With DFT-r2SCAN, we obtain for a (110) film of V4WRu (about 8 Å thick, with Os for the outermost Ru) a D(E) averaged from about 0.2 eV below to about 0.2 eV above E$_{F}$ of 0.875 states/eV per atom.
With HISS, we obtain for a film with its surfaces parallel to the (110) planes of Ti$_{2}$TaMo$_{3}$ intermetallic (thickness ~9 Å, W replacing the outermost Ti atoms) a D(E) averaged from about 0.2 eV below to about 0.2 eV above E$_{F}$ of 0.572 states/eV per atom.